Task: estimate the GGA-PBEsol result for a neutral Sn vacancy in SrSnGeO5 (C2/c) (32-atom cell) (remark: doubtful).
Answer: maximum local spin moment 0.984 μB

Task: estimate the SCAN+rVV10 result for CaAgAuGeS4 (C2) (remark: doubtful: it includes the strain energy of another functional's geometry).
Answer: ΔH_mix relative to CaAg2GeS4 (I222) and CaAu2GeS4 (I222) 6.162 meV atom⁻¹

Q: What does HSE give for a neutral Se-site vacancy (V_Se) (site 6 of 6) in a sheet of SnPt3S2Se6 (36-atom cell) (remark: doubtful)?
A: The computed largest E_g near the Fermi energy is 0.830 eV and the computed highest occupied to lowest unoccupied eigenvalue gap is 0.830 eV.

Task: estimate the PET-OMat-S (machine-learned potential) result for a neutral Pd-site vacancy (V_Pd) (site 5 of 5) in Pd12AgSn3 (P4/mmm) (32-atom cell, from the pure elements).
Answer: E_f 1.08 eV

Q: What does SCAN give for a 2D slab of HfZrSSe3 (Cm) (1 layer) (remark: doubtful: it includes the strain energy of another functional's geometry)?
A: The enthalpy of formation is -1.56 eV atom⁻¹.

Q: What does r2SCAN+D3(BJ) give for InSb3Se2Te4 (Pm) (remark: doubtful)?
A: The electron effective mass is 0.25 m_0.

Q: What does rev-vdW-DF2 give for a Ti substitutional on Zr (Ti_Zr) (next to 12 Al, 3 Y and 1 Zr) in YZr3Al8 (P3m1) (16.7% Ti)?
A: The electronic density of states near the Fermi level (within about 0.4 eV) is 0.442 states/eV per atom.

Q: What does TASK give for the MgHgSe2 (110) surface (I-42d) (6.4 Å film)?
A: The E_vac − E_CBM is 3.35 eV.

Task: estimate the r²SCAN result for Cd8S6TeSe (Pm).
Answer: electron effective mass 0.13 m_0

Task: estimate the r²SCAN result for Sc2RuIrZn2 (Pm).
Answer: electronic density of states near the Fermi level (within about 0.4 eV) 0.437 states/eV per atom

Task: estimate the GGA-PBEsol result for Ni3AuSb8 (R-3) (remark: without LO-TO splitting).
Answer: ω_max(Γ) 239 1/cm

Task: estimate the GGA-PBEsol result for the (010) surface of Ag3O4 (P21/c) (9.2 Å film).
Answer: electronic density of states near the Fermi level (within about 0.2 eV) 0.605 states/eV per atom

Q: What does r2SCAN+rVV10 give for MoN2 (P-6m2)?
A: The computed largest E_g near the Fermi energy is 1.056 eV and the computed highest occupied to lowest unoccupied eigenvalue gap is 1.056 eV.

Q: What does EV93 give for the Ti2PBi (11-20) surface (P63/mmc) (9.1 Å film)?
A: The electronic density of states near the Fermi level (within about 0.2 eV) is 0.610 states/eV per atom.

Task: estimate the BEEF-vdW result for a Pd substitutional on Ni (Pd_Ni) in TaNbNi (Fmmm) (1 in 12).
Answer: electronic density of states near the Fermi level (within about 0.4 eV) 1.024 states/eV per atom

Task: estimate the r2SCAN+rVV10 result for Y4Cu4O4SeS3 (I4mm).
Answer: electron effective mass 0.34 m_0

Task: estimate the LDA result for Zr6SnGeSi2 (Amm2).
Answer: electronic density of states near the Fermi level (within about 0.4 eV) 0.751 states/eV per atom

Q: What does PET-OMAD-S (machine-learned potential) give for the CsMgI3 (10-10) surface (P63/mmc) (21.1 Å film)?
A: The E_surf is 0.05 J/m2.

Q: What does GGA-PBEsol give for the YZn4Ga2 (110) surface (Cmmm) (7.7 Å film)?
A: The E_surf is 1.24 J/m2.

Task: estimate the r²SCAN result for the (001) surface of V2Ru (Cmcm) (10.5 Å film).
Answer: E_surf 2.95 J/m2

Task: estimate the GGA-PBEsol result for Al substituting for Si in Sr3Fe3Si2NbO14 (P321) (1 in 6) (remark: not the ground state).
Answer: total magnetization of the cell 44 μB and maximum local spin moment 3.663 μB

Task: estimate the r²SCAN result for Au substituting for Ag (next to 8 Ag and 4 Zn) in Ag4Zn (C2/m) (1 in 28).
Answer: electronic density of states near the Fermi level (within about 0.4 eV) 0.250 states/eV per atom

Task: estimate the HSE result for a neutral S-site vacancy (V_S) (site 1 of 3) in RbTlS5 (Cm) (28-atom cell).
Answer: avg. 1NN radial relaxation around the defect (+ outward, − inward) -0.967 Å and maximum atomic displacement in the host lattice 1.780 Å

Q: What does MACE-MPA-0 (machine-learned potential) give for a neutral S antisite on the Ag site (S_Ag) in AgFeS2 (I-42d) (40-atom cell, from the pure elements)?
A: The E_f is 0.65 eV.

Q: What does PET-OMat-S (machine-learned potential) give for RuNi3Si2 (Pmc21)?
A: The cell volume per atom is 11.7 Å³/atom.

Q: What does r²SCAN give for a Zn substitutional on Cu (Zn_Cu) in Ag2CuSbTe4 (I-42m) (1 in 5)?
A: The lattice constant a is 6.261 Å, the c-axis lattice parameter is 12.91 Å, the mean dopant-site bond length (CN = 4) is 2.668 Å and the volumetric strain based on volume per atom is 0.967 %.

Q: What does r2SCAN+D3(BJ) give for the In3Al2PAs4 (100) surface (Imm2) (8.3 Å film)?
A: The E_vac − E_CBM is 3.96 eV.

Q: What does HSE give for the (100) surface of Fe13Si2 (C2/m) (11.3 Å film)?
A: The electronic density of states near the Fermi level (within about 0.2 eV) is 0.286 states/eV per atom, the spin polarization near the Fermi level is -32.81 % and the maximum local spin moment is 3.106 μB.

Q: What does r²SCAN give for a neutral La interstitial (La_i) in La2Ru3CoGa4 (P-4m2) (30-atom cell) (remark: doubtful)?
A: The maximum atomic displacement in the host lattice is 1.981 Å.

Q: What does GGA-PBEsol give for Mo4Cr (I4/m)?
A: The elastic constant C33 is 492.9 GPa, the elastic constant C44 is 102.0 GPa, the Poisson's ratio (Voigt–Reuss–Hill average) is 0.309, the longitudinal wave velocity of the polycrystalline aggregate is 6.640 km s⁻¹, the isotropic aggregate V_S is 3.493 km s⁻¹ and the Debye temperature from elastic constants is 476.2 K.

Task: estimate the r2SCAN+SOC result for a neutral Pt vacancy (8-fold site) in MgTi2Pt2CuZn2 (P-4m2) (32-atom cell).
Answer: electronic density of states near the Fermi level (within about 0.4 eV) 0.545 states/eV per atom

Q: What does GGA-PBEsol give for the AuZnGe (110) surface (F-43m) (6.4 Å film)?
A: The electronic density of states near the Fermi level (within about 0.2 eV) is 0.325 states/eV per atom.